Crystal & Case & Method & Remark & Result \\
\hline
Cl on O's site in amorphous In-Zn oxide (In:Zn = 1:1) & at an O site originally bonded to Zn at 1.96 Å, In at 2.09 Å, In at 2.14 Å, Zn at 2.22 Å & HISS & a learned potential made the glass; not checked against measurements; one site in one model & energy of reaction of ½Cl2 with the oxygen vacancy of charge 0 to give a filled site of charge +1 (Fermi level at the bottom of the conduction band, negative if energetically favourable) -2.44 eV; energy of reaction of ½Cl2 with the oxygen vacancy of charge +2 to give a filled site of charge +1 (Fermi level at the bottom of the conduction band, negative if energetically favourable) -2.37 eV \\
one N atom replacing one O atom in a-InGaZnO4 cooled at a rate of 270 K ps⁻¹ & O site coordinated by one Ga (1.90 Å), two Zn (1.98, 2.05 Å) and one In (2.19 Å) in the pristine host & HSE06 (relaxed in HSE06) & a learned potential made the glass; not checked against measurements, and a related check on crystals missed; one site in one model & energy of reaction of ½N2 with the oxygen vacancy of charge 0 to give a filled site of charge -1 (Fermi level at the bottom of the conduction band, negative if energetically favourable) -0.30 eV \\
fluorine substituting for oxygen in amorphous indium gallium zinc oxide (In:Ga:Zn = 2:1:3) & O site coordinated by one Ga (1.86 Å), two Zn (1.99, 2.07 Å) and one In (2.24 Å) in the pristine host & DD-PBE0 & a learned potential made the glass; not checked against measurements; one site in one model & energy of reaction of ½F2 with the oxygen vacancy of charge 0 to give a filled site of charge +1 (Fermi level at the bottom of the conduction band, negative if energetically favourable) -3.13 eV \\
nitrogen substituting for oxygen in amorphous indium gallium zinc oxide (In:Ga:Zn = 3:1:1) & former O site (originally 3 × Zn at 1.96/2.06/2.14 Å, 1 × In at 2.08 Å) & DD-PBE0 & a learned potential made the glass; not checked against measurements, and a related check on crystals missed; one site in one model & energy of reaction of ½N2 with the oxygen vacancy of charge 0 to give a filled site of charge -1 (Fermi level at the bottom of the conduction band, negative if energetically favourable) 0.95 eV; energy of reaction of ½N2 with the oxygen vacancy of charge +2 to give a filled site of charge -1 (Fermi level at the bottom of the conduction band, negative if energetically favourable) 0.38 eV \\
O-site Cl dopant in a-Ga2O3 & at an O site with original Ga–O bond lengths of 1.81, 1.87 and 1.92 Å & HSE06 & a learned potential made the glass; not checked against measurements; one site in one model & energy of reaction of ½Cl2 with the oxygen vacancy of charge 0 to give a filled site of charge +1 (Fermi level at the bottom of the conduction band, negative if energetically favourable) 0.69 eV; energy of reaction of ½Cl2 with the oxygen vacancy of charge +2 to give a filled site of charge +1 (Fermi level at the bottom of the conduction band, negative if energetically favourable) -0.46 eV \\
N on O's site in amorphous In-Ga-Zn oxide (In:Ga:Zn = 5:1:6) & at an O site originally bonded to Zn at 1.91 Å, Zn at 1.93 Å, Zn at 1.94 Å, Zn at 1.98 Å & HISS & a learned potential made the glass; not checked against measurements, and a related check on crystals missed; one site in one model & energy of reaction of ½N2 with the oxygen vacancy of charge 0 to give a filled site of charge -1 (Fermi level at the bottom of the conduction band, negative if energetically favourable) 0.08 eV; energy of reaction of ½N2 with the oxygen vacancy of charge +2 to give a filled site of charge -1 (Fermi level at the bottom of the conduction band, negative if energetically favourable) -0.97 eV \\
F on O's site in amorphous In-Ga oxide (In:Ga = 1:5) & at an O site originally bonded to Ga at 1.85 Å, Ga at 1.86 Å, In at 2.18 Å & DD-PBE0 & a learned potential made the glass; not checked against measurements; one site in one model & energy of reaction of ½F2 with the oxygen vacancy of charge 0 to give a filled site of charge +1 (Fermi level at the bottom of the conduction band, negative if energetically favourable) -3.49 eV; energy of reaction of ½F2 with the oxygen vacancy of charge +2 to give a filled site of charge +1 (Fermi level at the bottom of the conduction band, negative if energetically favourable) -6.26 eV \\
O-site F dopant in a-In2O3 & at an O site with original In–O bond lengths of 2.07, 2.08 and 2.14 Å & HSE06 (relaxed in HSE06) & a learned potential made the glass; not checked against measurements; one site in one model & energy of reaction of ½F2 with the oxygen vacancy of charge 0 to give a filled site of charge +1 (Fermi level at the bottom of the conduction band, negative if energetically favourable) -5.04 eV; energy of reaction of ½F2 with the oxygen vacancy of charge +2 to give a filled site of charge +1 (Fermi level at the bottom of the conduction band, negative if energetically favourable) -4.02 eV \\
F on O's site in amorphous In-Ga-Zn oxide (In:Ga:Zn = 4:2:3) & at an O site originally bonded to Ga at 1.88 Å, Zn at 2.05 Å, Zn at 2.06 Å, In at 2.41 Å & HISS & a learned potential made the glass; not checked against measurements; one site in one model & energy of reaction of ½F2 with the oxygen vacancy of charge 0 to give a filled site of charge +1 (Fermi level at the bottom of the conduction band, negative if energetically favourable) -4.43 eV; energy of reaction of ½F2 with the oxygen vacancy of charge +2 to give a filled site of charge +1 (Fermi level at the bottom of the conduction band, negative if energetically favourable) -5.74 eV \\
fluorine substituting for oxygen in amorphous indium gallium zinc oxide (In:Ga:Zn = 5:1:3) & O site originally coordinated by Zn (2.10 Å) and three In (2.10, 2.12 and 2.33 Å) & DD-PBE0 & a learned potential made the glass; not checked against measurements; one site in one model & energy of reaction of ½F2 with the oxygen vacancy of charge 0 to give a filled site of charge +1 (Fermi level at the bottom of the conduction band, negative if energetically favourable) -4.02 eV; energy of reaction of ½F2 with the oxygen vacancy of charge +2 to give a filled site of charge +1 (Fermi level at the bottom of the conduction band, negative if energetically favourable) -4.25 eV \\
F on O's site in amorphous In-Ga oxide (In:Ga = 1:2) & at an O site originally bonded to Ga at 1.89 Å, Ga at 2.10 Å, In at 2.21 Å, In at 2.24 Å & HISS & a learned potential made the glass; not checked against measurements; one site in one model & energy of reaction of ½F2 with the oxygen vacancy of charge 0 to give a filled site of charge +1 (Fermi level at the bottom of the conduction band, negative if energetically favourable) -4.80 eV; energy of reaction of ½F2 with the oxygen vacancy of charge +2 to give a filled site of charge +1 (Fermi level at the bottom of the conduction band, negative if energetically favourable) -5.14 eV \\
F on O's site in amorphous Ga-Zn oxide (Ga:Zn = 1:2) & at an O site originally bonded to Ga at 1.87 Å, Zn at 1.99 Å, Zn at 2.20 Å, Zn at 2.21 Å & HSE06 (relaxed in HSE06) & a learned potential made the glass; not checked against measurements; one site in one model & energy of reaction of ½F2 with the oxygen vacancy of charge 0 to give a filled site of charge +1 (Fermi level at the bottom of the conduction band, negative if energetically favourable) -3.73 eV; energy of reaction of ½F2 with the oxygen vacancy of charge +2 to give a filled site of charge +1 (Fermi level at the bottom of the conduction band, negative if energetically favourable) -5.06 eV \\